Crystal, Symmetry, Case, Functional, Remark, Result
Ge(110):H (1 H per top Ge), -, "etch step (*Ge)(*GeH)2GeH + HF(g) + H2O(g) → (*Ge)(*GeH)2GeF + H2(g) + H2O(g) (HF replacing H, with H2O as the proton's relay), periodic slab with a lateral area of 1.36 nm²", r2SCAN+rVV10, "its k-points omit Γ, so the gap may be too wide", "vacuum-referenced highest occupied eigenvalue of the slab prior to the step -4.97 eV; lowest unoccupied orbital energy of the initial slab on the absolute vacuum scale -2.84 eV; highest occupied orbital energy ε_HOMO of the slab relative to E_vac (post-step, any volatile product removed) -5.19 eV"
H-terminated InN(0001) apart from the reaction site, -, "reaction H2(g) + CH3* → H* + CH4(g) (exchange with a surface group; the molecule's H atom bonds to the surface group's C atom, and the rest of the molecule stays on the surface) at a surface In atom, 75% H coverage of the top-layer atoms, H bonded to a neighbouring In, lateral cell area 1.30 nm²", r2SCAN+rVV10, not checked against measurements, "ΔE_ads before reaction (negative if bound) -0.18 eV; reaction energy from separated reactants to separated products -0.26 eV; energy of reaction from isolated reactants to adsorbed products, before any product desorbs -0.63 eV; E_des (product) 0.37 eV"
non-crystalline Ga-Zn oxide of metal composition Ga:Zn = 5:1, -, "Ga atom (neighbours O at 1.86, 1.87, 1.88 and 1.89 Å; nearest metal Ga at 3.00 Å; 2.06 Å from the defect) at an O vacancy (charge +1; the missing O was bonded to 3 Ga; nearest metals Ga at 1.7 Å, Ga at 1.9 Å, Ga at 2.1 Å, Ga at 2.8 Å and Zn at 3.1 Å)", HSE06 on r2SCAN geometries, not checked against measurements; a learned potential made the glass; this method's Ga and In couplings were 30 to 70% too small in two measured radicals; the isotropic part lacks core polarization; this form is never the stable one in HSE06, Ga-69 isotropic HFCC 48.2 MHz; smallest-magnitude principal value of the ⁶⁹Ga hyperfine tensor 43.8 MHz; intermediate-magnitude principal value of the ⁶⁹Ga hyperfine tensor 44.3 MHz; ⁶⁹Ga hyperfine tensor eigenvalue of greatest magnitude 56.6 MHz
a-InGaZnO4 obtained at a quenching rate of 270 K ps⁻¹, -, "Zn atom (neighbours O at 1.82, 1.90 and 2.18 Å; nearest metal Ga at 2.75 Å; 1.68 Å from the defect) at an O vacancy (charge +1; the missing O was bonded to 1 In, 1 Ga and 1 Zn; nearest metals Zn at 1.7 Å, Ga at 2.1 Å, In at 2.5 Å, Ga at 3.2 Å and Ga at 3.5 Å)", LAK on r2SCAN geometries, not checked against measurements; a learned potential made the glass; the isotropic part lacks core polarization; this form is never the stable one in HSE06, ⁶⁷Zn Fermi contact coupling constant 103 MHz; ⁶⁷Zn HFC tensor principal value of least magnitude 90.0 MHz; intermediate-magnitude principal value of the ⁶⁷Zn hyperfine tensor 97.0 MHz; ⁶⁷Zn hyperfine principal value (largest in magnitude) 122 MHz
the reaction SiClCH3* → CH3* + SiCl* on Si-terminated PtSi(011) (axes b < a < c), -, -, r2SCAN+rVV10//rev-vdW-DF2, the same calculation in rev-vdW-DF2 missed its lab check, activation energy from the adsorbed reactant 1.00 eV
gas-phase abstraction Ni(tmeda)Cl2 + H → Ni(CH3N(CH2)CH2CH2N(CH3)CH3)Cl2 + H2, -, tmeda: tetramethylethylenediamine, transition-state theory with Eckart tunneling on ωB97M-V//ωB97X-D3(BJ), not checked against measurements; spin-contaminated, log10 of the fraction of collisions leading to reaction at 100 °C (high-pressure limit) -11.2; log10 of the fraction of collisions leading to reaction at 200 °C (high-pressure limit) -9.6; log10 of the fraction of collisions leading to reaction at 300 °C (high-pressure limit) -8.6; log10 of the fraction of collisions leading to reaction at 400 °C (high-pressure limit) -7.8
gaseous SiMe2(OH)2, -, name: dihydroxydimethylsilane, binary-encounter-Bethe (BEB) theory on Hartree-Fock orbitals with an ωB97M-V threshold, not checked against measurements, total electron-impact ionization cross section at 12 eV 0.164 Å²; total electron-impact ionization cross section at 15 eV 0.750 Å²; total electron-impact ionization cross section at 20 eV 3.22 Å²; total electron-impact ionization cross section at 30 eV 7.17 Å²; total electron-impact ionization cross section at 50 eV 10.7 Å²; total electron-impact ionization cross section at 70 eV 11.7 Å²
theta-alumina, "C2/m, No. 12", "complex of a vacancy on the O sublattice and a vacancy on the Al sublattice (VO–VAl), charge 0, spin 1/2, on the Al site with 4 O at a mean 1.77 Å and the O site with 3 Al at a mean 1.83 Å, about Cs symmetry, nucleus: O with 2 Al at 1.89 Å, with the most spin", HSE06, -, Np↑ − Np↓ in the atom's PAW sphere 0.711 electrons
isolated system of one neutral copper atom and one neutral tantalum atom, -, minimum-energy electronic state among those found, scalar-relativistic r2SCAN, -, energy of the next electron configuration found above the lowest at 0.35 Å separation 0.77 eV; energy of the next electron configuration found above the lowest at 0.6 Å separation 0.63 eV; energy of the next electron configuration found above the lowest at 0.7 Å separation 0.80 eV; energy of the next electron configuration found above the lowest at 1 Å separation 0.96 eV; energy of the next electron configuration found above the lowest at 1.1 Å separation 0.72 eV; energy of the next electron configuration found above the lowest at 1.2 Å separation 0.52 eV
amorphous InGaZnO_x (In/Ga/Zn molar ratio 3/1/2), -, "O atom (bonded to 2 In, 1 Ga and 1 Zn at 1.95 to 2.43 Å), quenched, defect-free, sample ID 2", r2SCAN with semicore states, such values missed their lab check; a learned potential made the glass, C_Q (e²qQ/h) of ¹⁷O 2.59 MHz
"initially bare Si0.5Ge0.5(100), with buckled dimers (p(2×2)), after adsorbing 13.1 F per nm²", -, "reaction HF(g) → F(surface) + 1/2 H2(g), lateral cell area of 1.23 nm²", r2SCAN+rVV10, "this method missed its lab check on metals; a rebuilt layer, which a real surface needn't reach; one random arrangement of the alloy", mean reaction energy between zero coverage and this coverage -1.60 eV
gas-phase Rh(SiH3)(CO)2 fragmentation yielding Rh(SiH3)(CO) and CO, -, -, r2SCAN-D4//ωB97X-D3(BJ), not checked against measurements, D_0 1.72 eV
[Ni(HS)(H2O)5]⁺ in aqueous solution, -, "octahedral, triplet; ligand, in any protonation state: sulfide", B3LYP-D4/C-PCM with no outer waters, -, harmonic frequency of the highest-energy normal mode 3832 cm-1
titanium nitride, -, "complex of a vacancy on the N sublattice and substitutional As on the N site (VN–AsN), at the global minimum of its migration energy profile", RPBE, a rival form or path lies close; not checked against measurements, lowest principal value of the force dipole tensor (positive when it dilates the crystal) 22.8 eV; middle principal value of the elastic dipole tensor Pij (positive = expands the crystal) 25.6 eV; largest principal value of the elastic dipole tensor (positive for lattice expansion) 28.2 eV
non-crystalline Ga-Zn oxide of metal composition Ga:Zn = 1:1, -, "Zn atom (with a share of the trapped electrons; neighbours O at 1.99, 2.00 and 2.08 Å; nearest metal Ga at 2.39 Å; 1.59 Å from the defect) at an O vacancy (charge 0; the missing O was bonded to 1 Ga and 2 Zn; nearest metals Ga at 1.4 Å, Zn at 1.6 Å, Zn at 2.2 Å, Ga at 3.1 Å and Ga at 3.5 Å)", LAK on r2SCAN geometries, such values missed their lab check; a learned potential made the glass, ⁶⁷Zn C_Q 19.0 MHz; EFG asymmetry parameter η 0.66
clean CoSi2(111) surface with Si–Co–Si trilayer termination, -, "Mo atom (in F4Mo; bonded to 4 F, and to Co of the surface) of reacted MoF6 (split into F4Mo (on Co and Si) and 2 × F (on Si)), areal coverage of 0.91 per square nanometer", r2SCAN+rVV10, other products may be lower, shortest Mo–F bond length 1.84 Å; d_max(Mo–F) 2.19 Å; Mo–Co bond length to the surface 2.23 Å; height h above the top non-H atom of the adsorbate-free slab 2.0 Å